Simulation summary

crystal & symmetry & theory & result \\
\hline
monoclinic NpY2LaO8 & P2/m, No. 10 & r2SCAN & La 5d orbital occupancy per atom 1.1; occupied La 5d band centre relative to the VBM -2.71 eV; La 4f orbital occupancy per atom 0.3; occupied La 4f band centre relative to the VBM -1.46 eV; Y 4d orbital occupancy per atom 1.1; occupied Y 4d band centre relative to the VBM -2.96 eV \\
Zr4In3 & P6/mmm & r2SCAN & Zr 4d orbital occupancy per atom 3.1; centroid of the occupied Zr 4d PDOS (EF = 0) -1.34 eV; In 5s orbital occupancy per atom 1.0; centroid of the occupied In 5s PDOS (EF = 0) -6.31 eV; In 5p orbital occupancy per atom 2.4; centroid of the occupied In 5p PDOS (EF = 0) -3.01 eV \\
orthorhombic FeBa2As2 & Ibam, No. 72 & r²SCAN+rVV10 & As 4p orbital occupancy per atom 4.7; centroid of the occupied As 4p PDOS (EF = 0) -2.38 eV \\
Sr2Au4Ga3Sn & P-4m2 & r2SCAN & Au 5d orbital occupancy per atom 9.6; centroid of the occupied Au 5d PDOS (EF = 0) -5.07 eV; Ga 4s orbital occupancy per atom 1.5; centroid of the occupied Ga 4s PDOS (EF = 0) -6.33 eV; Ga 4p orbital occupancy per atom 2.5; centroid of the occupied Ga 4p PDOS (EF = 0) -3.03 eV \\
tetragonal BiOI & P4/nmm, No. 129 & r²SCAN+rVV10 & Bi 6s orbital occupancy per atom 1.8; occupied Bi 6s band centre relative to the VBM -9.13 eV; Bi 6p orbital occupancy per atom 1.6; occupied Bi 6p band centre relative to the VBM -3.89 eV; O 2p orbital occupancy per atom 5.0; occupied O 2p band centre relative to the VBM -3.37 eV \\
NH4V(HPO3)2 & Cmc21 & r²SCAN+U+rVV10 & N 2p orbital occupancy per atom 4.2; occupied N 2p band centre relative to the VBM -8.72 eV; H 1s orbital occupancy per atom 0.7; occupied H 1s band centre relative to the VBM -7.16 eV; V 3d orbital occupancy per atom 3.0; occupied V 3d band centre relative to the VBM -2.31 eV \\
triclinic AlHgCl4 & P-1, No. 2 & r²SCAN+rVV10 & Hg 5d orbital occupancy per atom 10; occupied Hg 5d band centre relative to the VBM -5.04 eV; Al 3p orbital occupancy per atom 1.5; Cl 3p orbital occupancy per atom 5.5; occupied Cl 3p band centre relative to the VBM -2.01 eV \\
monoclinic Pb3K2Cl8 & C2/m, No. 12 & r²SCAN+rVV10 & K 3p orbital occupancy per atom 6.0; occupied K 3p band centre relative to the VBM -11.74 eV; Pb 6s orbital occupancy per atom 2.0; occupied Pb 6s band centre relative to the VBM -5.71 eV; Pb 6p orbital occupancy per atom 1.2; Cl 3p orbital occupancy per atom 5.6 \\
orthorhombic Zn3AuZr3 & Imm2, No. 44 & r2SCAN & Zr 4d orbital occupancy per atom 3.4; centroid of the occupied Zr 4d PDOS (EF = 0) -1.70 eV; Au 5d orbital occupancy per atom 9.6; centroid of the occupied Au 5d PDOS (EF = 0) -5.26 eV; Zn 3d orbital occupancy per atom 9.9; centroid of the occupied Zn 3d PDOS (EF = 0) -7.28 eV \\
hexagonal Al3CoGd3Ge2 & P-62m, No. 189 & r2SCAN & Gd 5d orbital occupancy per atom 2.3; centroid of the occupied Gd 5d PDOS (EF = 0) -2.55 eV; Gd 4f orbital occupancy per atom 7.0; centroid of the occupied Gd 4f PDOS (EF = 0) -5.15 eV; Co 3d orbital occupancy per atom 7.9; centroid of the occupied Co 3d PDOS (EF = 0) -1.82 eV \\
MgZn2TeO6 & C2/c & r2SCAN & O 2p orbital occupancy per atom 5.2; occupied O 2p band centre relative to the VBM -2.49 eV \\
monoclinic Pu2ICl3 & C2/m, No. 12 & r²SCAN+U & Pu 6d orbital occupancy per atom 1.1; Pu 5f orbital occupancy per atom 6.0; occupied Pu 5f band centre relative to the VBM -0.59 eV; I 5p orbital occupancy per atom 5.2; occupied I 5p band centre relative to the VBM -4.71 eV; Cl 3p orbital occupancy per atom 5.3 \\
triclinic FeV5P6O24 & P1, No. 1 & r²SCAN+U & O 2p orbital occupancy per atom 5.0; occupied O 2p band centre relative to the VBM -4.72 eV \\
triclinic C16H12BrNO2 & P-1, No. 2 & r²SCAN+rVV10 & C 2p orbital occupancy per atom 2.7; occupied C 2p band centre relative to the VBM -5.15 eV; H 1s orbital occupancy per atom 0.7; occupied H 1s band centre relative to the VBM -5.87 eV; O 2p orbital occupancy per atom 4.4; occupied O 2p band centre relative to the VBM -4.81 eV \\
Sr3CoRhO6 & C2/c & r²SCAN+U & Co 3d orbital occupancy per atom 7.2; occupied Co 3d band centre relative to the VBM -3.48 eV; Rh 4d orbital occupancy per atom 7.0; occupied Rh 4d band centre relative to the VBM -3.36 eV; O 2p orbital occupancy per atom 5.2; occupied O 2p band centre relative to the VBM -2.89 eV \\
Ti4ZnGeN2 & P-6m2 & r2SCAN & Ge 4p orbital occupancy per atom 2.9; centroid of the occupied Ge 4p PDOS (EF = 0) -3.70 eV; N 2p orbital occupancy per atom 4.1; centroid of the occupied N 2p PDOS (EF = 0) -5.69 eV \\